Calculated properties

According to r²SCAN, an additional C atom in a-MoN (mean over cells, without zero-point energy) (remark: not checked against measurements; the glass itself settled at a saddle, which makes this unsure; leaves out a cell with no converged saddle; for H in metallic glasses such barriers are mostly above the measured ones; a learned potential made the glass) has an activation energy of permeation (per atom, from diamond) of 3.15 eV.
At the RPBE//r2SCAN+rVV10 level, the etch step (*N)3Si(NH2) + HF(g) + H2O(g) → (*N)3SiF + H2O(g) + NH3(g) (HF replacing NH2, with H2O as the proton's relay) on β-Si3N4(10-10) with 4.5 × 10¹⁴ NH2/cm² and 4.5 × 10¹⁴ NH/cm² (1.32 nm² cell) (remark: r2SCAN+rVV10 missed its lab check on barriers) shows a transition-state energy (relative to the separated reactants) of -0.07 eV and a reverse barrier (from the adsorbed products) of 1.31 eV.
At the r²SCAN level, an In atom (bonded to 6 O; 3.31 Å from the defect) at interstitial H (charge -1; as a hydroxyl; nearest metals In at 2.5 Å, In at 2.6 Å, In at 2.8 Å, In at 2.9 Å and In at 3.3 Å) in In2O3 (amorphous) (remark: such values missed their lab check, which had only other elements; a learned potential made the glass; it may ionize in a larger cell; metals trap two of the electrons, and in HSE06 such forms are almost never as stable as charge +1; the sign means little, as η is near 1) shows a quadrupole coupling C_Q of ¹¹⁵In of 206 MHz and a field-gradient asymmetry η of 0.92.
At the TASK on r2SCAN geometries level, AlP:Mg (F-43m, N_Mg = 3.8×10²⁰ cm⁻³, 1.56% of Al sites) (periodic array of neutral dopants, at the undoped r2SCAN lattice, no spin-orbit coupling) (remark: the same calculation in HSE06 missed its lab check) shows an optical effective mass of the holes of 0.729 m_e and a unscreened plasma energy of 0.848 eV.
According to r2SCAN ΔSCF on HSE06 geometries, an O atom (bonded to 3 Zr at 1.99 to 2.12 Å; 2.6 Å from the defect's centre; 1.5 Å into the amorphous ZrO2 from the interface) at an O vacancy (charge +2; 1.9 Å into the amorphous ZrO2 from the interface) in a stack of a-ZrO2 on a-Al2O3 (remark: atoms' shifts narrowly missed their lab check; one small model of the interface; includes a wider rearrangement of the stack; atoms move off their sites; the defect has rebonded away from its first site) has a core-level O 1s binding-energy shift (relative to the same atom without the defect) of 0.33 eV.
At the HSE06 level, Ti at the Al position in ordered AlSb0.125As0.875 in F-43m, #216 (an ordered alloy, on the 16e site with 4 As neighbours at a mean 2.48 Å, with the pure elements as reservoirs) (remark: a hybrid suits this metal reservoir poorly; not checked against measurements) shows a formation energy with Fermi level in mid gap of 0.51 eV, a most stable charge with Fermi level in mid gap of 0.00 e, a formation energy with Fermi level at valence band top (charge +1) of 0.22 eV, a formation energy with Fermi level at valence band top (charge 0) of 0.51 eV and a formation energy with Fermi level at valence band top (charge -1) of 1.89 eV.
According to B3LYP-D4/C-PCM, the aqueous cleavage of the Al-O bond of Al(OH)2(H2O)-OAl(OH)2(H2O) (a cluster model of Al2O3) by H2O2 (keeping its O-O bond) (3 further explicit waters, etchant at 1 mol/L, a path on which the metal first binds the new group) (remark: this method missed its lab check; the metal has fewer neighbors than in many solids, so may react far more easily than its film; the metal may hold too few waters; ωB97M-V's barriers on metals are below measured ones; forms with a further bridge, which can be much lower, were left out) has a Gibbs energy rise at 25 °C (between the two points that set ωB97M-V's barrier) of 53.2 kJ/mol.
At the r2SCAN with HSE06 band edges + a polaron self-interaction correction level, Sc on Ti's site in rhombohedral BaTiO3 in R3m (remark: less sure for a partly filled d or f shell; a charge may not be stable; the host's gap is unsure; this method missed its lab check) shows a transition level above valence band (+1/0) of 0.44 eV, a transition level below conduction band (+1/0) of 3.52 eV, a transition level above valence band (0/-1) of 0.46 eV and a transition level below conduction band (0/-1) of 3.50 eV.
According to DD-PBE0 + transition-state theory with r2SCAN prefactors, interstitial H in amorphous Sn-Zn oxide (Sn:Zn = 1:1) (mean over samples) (remark: a learned potential made the glass; the activation energy is too high, to judge by measurements on In-Ga-Zn oxides) has a log10 of the defect's diffusivity in cm²/s (charge +1, at 100 °C) of -17.6, a log10 of the defect's diffusivity in cm²/s (charge +1, at 200 °C) of -14.2, a log10 of the defect's diffusivity in cm²/s (charge +1, at 300 °C) of -12.0 and a log10 of the defect's diffusivity in cm²/s (charge +1, at 400 °C) of -10.5.
According to DD-PBE0 on HSE06 geometries, Cr at the Ga position in gallium arsenide (charge 0, spin 3/2, about C3v symmetry, nucleus: As with 3 Ga at 2.44 to 2.47 Å and 1 Cr at 2.46 Å, 2.46 Å from the atom with the most spin, mean of 3 alike) has a quadrupole coupling eQVzz/h of ⁷⁵As of -46.4 MHz and a net spin on the atom (in its Voronoi cell) of -0.106 electrons.
At the G0W0@ωB97X-D3(BJ)//ωB97X-D3(BJ) level, gaseous As(NH2)(OtBu)2 (name: aminobis(tert-butoxy)arsine) shows a binding energy of occupied level 1 (counted from the highest, with levels of like energy grouped) of 9.0 eV, a binding energy of occupied level 2 (counted from the highest, with levels of like energy grouped) of 9.9 eV, a binding energy of occupied level 3 (counted from the highest, with levels of like energy grouped) of 10.2 eV, a binding energy of occupied level 4 (counted from the highest, with levels of like energy grouped) of 10.3 eV, a binding energy of occupied level 5 (counted from the highest, with levels of like energy grouped) of 10.9 eV and a binding energy of occupied level 6 (counted from the highest, with levels of like energy grouped) of 11.9 eV.
According to LC-ωPBE, an In dangling bond (backed by two P and one O) near the interface of Al2O3 on In-terminated InP(001) (0.5 Å into the InP from interface 1, the upper cation-terminated (001) face of InP against Al2O3, total charge 0, reaction: In• + HCl → In-Cl + H) (remark: one path at one site in one model; not checked against measurements) has a reaction energy from separated reactants to separated products of 0.45 eV.
At the LAK on r2SCAN geometries level, an O atom (bonded to 1 In, 1 Ga and 1 Zn; 3.17 Å from the defect) at an O vacancy (charge +2; the missing O was bonded to 1 In, 2 Ga and 1 Zn; nearest metals In at 2.4 Å, Ga at 2.5 Å, Zn at 2.7 Å, Ga at 2.8 Å and Zn at 3.2 Å) in amorphous InGaZnO_x (In/Ga/Zn molar ratio 1/4/1) (remark: such values missed their lab check; a learned potential made the glass; includes a lasting rearrangement of the glass) shows a quadrupole coupling C_Q of ¹⁷O of 4.82 MHz.
At the r2SCAN with semicore states level, an O atom (bonded to 4 Zn at 1.91 to 2.08 Å) in non-crystalline Ga-Zn oxide of metal composition Ga:Zn = 1:5 (defect-free, quenched sample 5) (remark: such values missed their lab check; a learned potential made the glass) shows a quadrupole coupling C_Q of ¹⁷O of -2.22 MHz.
According to LAK on r2SCAN geometries, an O atom (bonded to 4 Zn at 1.94 to 2.07 Å) in non-crystalline In-Zn oxide of metal composition In:Zn = 1:2 (defect-free, quenched sample 5) (remark: such values missed their lab check; a learned potential made the glass) has a quadrupole coupling C_Q of ¹⁷O of -3.06 MHz.
According to DD-r2SCAN, the Sn-N pair (Sn_{Ga}–N_{O}) in IGZO in P2/m, #10 (with its cations ordered, on the O site with 2 Ga + 2 Zn neighbours at a mean 2.03 Å, net spin 1 μB at charge +3 and 0 μB at charge +2) (remark: one charge is never the lowest (negative U); the pair isn't bound at some charges) has a mass-weighted displacement ΔQ between the charge states (+3/+2) of 3.33 amu^½ Å and a largest displacement of an atom between the charge states (+3/+2) of 0.26 Å.
According to ωB97M-V/C-PCM//B3LYP-D4, the breaking of the Si-O bond by H2O attack on Si(CH3)(OH)2-OH (a molecular model of low-k organosilicate) in aqueous media (3 further explicit waters, in pure water, associative path) (remark: this method missed its lab check) has a Gibbs energy of the reactant complex relative to the separated reactants (25 °C) of 11.0 kJ/mol, a Gibbs energy of the intermediate relative to the separated reactants (adduct, 25 °C) of 120.3 kJ/mol and a Gibbs energy of the product complex relative to the separated reactants (25 °C) of 10.8 kJ/mol.
At the r2SCAN ΔSCF on r2SCAN+rVV10 geometries level, a C atom (bonded to 3 H and C; C-C 1.48 Å) of intact adsorbed acetylacetone (enol) on hydroxylated monoclinic HfO2(-111) slab carrying 2.3 terminal OH groups, 2.3 bridging OH groups and 2.3 H2O molecules per square nanometer of surface (coverage 0.76 per nm²) (remark: its lab check passed, but had no case like this; at best metastable, as a reacted form is lower) shows a core-level C 1s binding energy (from the vacuum level of the adsorbate-free surface, calibrated to one measured line) of 291.46 eV.
According to RPBE//r2SCAN+rVV10, the reaction ZrI4* → ZrI4(g) at the added Zr atom (originally bonded to 6 F) on β-ZrF4(100) + 1 ZrF4 unit (1.54 nm² cell) (remark: not checked against measurements) has a desorption energy of the etch product of -1.02 eV.
At the r²SCAN level, an In atom (bonded to 7 O; to 6 O without the defect; 2.42 Å from the defect) at interstitial H (charge -1; as a hydroxyl; nearest metals In at 2.4 Å, Ga at 2.6 Å, In at 2.6 Å, In at 2.7 Å and In at 2.8 Å) in non-crystalline In-Ga oxide of metal composition In:Ga = 3:1 (remark: such values missed their lab check, which had only other elements; a learned potential made the glass; it may ionize in a larger cell; metals trap two of the electrons, and in HSE06 such forms are almost never as stable as charge +1) shows a quadrupole coupling C_Q of ¹¹⁵In of 104 MHz and a field-gradient asymmetry η of 0.38.
According to r²SCAN, fluorine substituting for oxygen in amorphous indium gallium zinc oxide (In:Ga:Zn = 1:1:4) (remark: a learned potential made the glass; not checked against measurements; a lower hop is often missed; one hop doesn't show how mobile it is) has a standard deviation over sites of the lowest single-hop barrier (charge +1, F moves to another place) of 0.62 eV.
According to RPBE//rev-vdW-DF2, HCOOH adsorbate on Ru(10-15) with a preadsorbed Me-amd density of 2.4 nm⁻² (1.69 nm² cell, Me-amd: N,N'-dimethylacetamidinate) (remark: the same calculation in rev-vdW-DF2 missed its lab check on clean surfaces) has an adsorption energy (negative if bound) of 0.13 eV.
According to DLPNO-CCSD(T)/CBS//B3LYP-D4 plus ωB97M-V/SMD solvation, the Si(OH)3-NHSiH3 + H3PO4 reaction in water (Si–N bond breaking, silicon nitride cluster model) (no further explicit waters, etchant at 1 mol/L, associative path) (remark: this method missed its lab check) has a Gibbs energy of the reactant complex relative to the separated reactants (25 °C) of 21.0 kJ/mol, a Gibbs energy of the first transition state relative to the separated reactants (Si-O forms, 25 °C) of 34.8 kJ/mol, a Gibbs energy of the intermediate relative to the separated reactants (adduct, 25 °C) of -5.2 kJ/mol, a Gibbs energy of the second transition state relative to the separated reactants (Si-N breaks, 25 °C) of 7.6 kJ/mol and a Gibbs energy of the product complex relative to the separated reactants (25 °C) of -43.7 kJ/mol.
According to r²SCAN, In-site-doped InGaZnO4 (R3m, Ta/(Ta + In) = 4 at.%, N_Ta = 4.9×10²⁰ cm⁻³) (crystal with Ga and Zn in separate layers, periodic array of neutral dopants, at the undoped r2SCAN lattice, no spin-orbit coupling) (remark: not checked against measurements) has a Fermi level above the conduction band edge (undoped host with as many electrons in rigid bands) of 1.135 eV and a density of states at the Fermi level (undoped host with as many electrons in rigid bands) of 1.7e+21 per eV per cm³.
At the G0W0@ωB97X-D3(BJ)//ωB97X-D3(BJ) level, gaseous Cu(nacnac)(CNMe) (name: (N,N'-dimethyl-2,4-pentanediiminato)(methyl isocyanide)copper) (remark: not checked against measurements) shows a binding energy of occupied level 25 (counted from the highest, with levels of like energy grouped) of 17.6 eV, a binding energy of occupied level 26 (counted from the highest, with levels of like energy grouped) of 18.9 eV, a binding energy of occupied level 27 (counted from the highest, with levels of like energy grouped) of 20.4 eV, a binding energy of occupied level 28 (counted from the highest, with levels of like energy grouped) of 21.4 eV, a binding energy of occupied level 29 (counted from the highest, with levels of like energy grouped) of 21.9 eV and a binding energy of occupied level 30 (counted from the highest, with levels of like energy grouped) of 23.0 eV.
According to HSE06, the Si-Ge pair (Si_{Al}–Ge_{Al}) in alpha-alumina (charge -1, spin 1/2, about C3 symmetry, nucleus: O with 1 Si at 1.77 Å and 2 Al at 1.81 to 1.84 Å, 2.77 Å from the atom with the most spin, mean of 3 alike) (remark: this charge is never the stable one) has an isotropic ¹⁷O hyperfine coupling a of -27.9 MHz, an axial ¹⁷O hyperfine coupling b (A∥ = a + 2b) of -4.04 MHz, a quadrupole coupling eQVzz/h of ¹⁷O of 4.77 MHz, a field-gradient asymmetry η of 0.68, a net spin on the atom (in its Voronoi cell) of 0.040 electrons and a net s spin on the atom (in its PAW sphere) of 0.003 electrons.
At the r2SCAN+rVV10 level, the etch step (*Ge)GeCl3 + HF(g) → *GeH + GeCl3F(g) (HF breaking the last Ge-Ge back bond) on (111)-oriented germanium in which every top surface atom carries one H atom (1.25 nm² cell) shows a zero-point correction to the activation barrier (from the adsorbed state) of -0.14 eV, a zero-point correction to the transition-state energy (relative to the separated reactants) of -0.09 eV, a zero-point correction to the adsorption energy before reaction of 0.05 eV and a zero-point correction to the reaction energy (from the separated reactants to the separated products) of 0.00 eV.
According to r2SCAN+rVV10, an otherwise bare Y2O3(111) slab in the bixbyite structure carrying 3.1 adsorbed HBr per nm² (1.94 nm² cell) (remark: a rebuilt layer, which a real surface needn't reach) has a mean Bader charge (added Br bonded to 3 Y) of -0.77 e and a mean Br-Y bond length (added Br bonded to 3 Y) of 3.032 Å.
At the GGA-PBEsol level, a Mg adatom on bare MgO(100) (unreacted with the surface) (remark: the same calculation in r2SCAN+rVV10 missed its lab check) shows a binding energy against the free atom (positive if bound) of 0.47 eV.
According to r2SCAN+rVV10//rev-vdW-DF2, CH3OH adsorbate on Ir(111) with a preadsorbed Me-amd density of 2.5 nm⁻² (1.61 nm² cell, Me-amd: N,N'-dimethylacetamidinate) (remark: the same calculation in rev-vdW-DF2 missed its lab check on clean surfaces; the clean surface's cell may differ in width; it binds differently on the clean surface) has a change in adsorption energy from the clean surface (positive if weaker) of 0.14 eV.
According to r²SCAN, O vacancy with added S near the amorphous HfO2/amorphous InGaZnO4 interface (0.0 Å into the amorphous HfO2 from interface 1) (remark: one site in one model; includes a wider rearrangement of the stack; a lower structure may be missing; the defect moves or rebonds away from this site; not checked against measurements) has a binding energy (positive if bound) relative to a free S atom (Fermi level at the VBM of amorphous InGaZnO4) of 8.20 eV and a binding energy (positive if bound) relative to a free S atom (Fermi level at mid-gap of amorphous InGaZnO4) of 5.18 eV.
At the HSE06 level, Sc at the Ge position in rutile germanium dioxide in P42/mnm, #136 (charge 0, spin 1/2, about Cs symmetry, nucleus: Ge with 6 O at 1.83 to 1.97 Å, 1.97 Å from the atom with the most spin) (remark: the isotropic part lacks core polarization) shows an isotropic ⁷³Ge hyperfine coupling a of 6.44 MHz and an axial ⁷³Ge hyperfine coupling b (A∥ = a + 2b) of 0.17 MHz.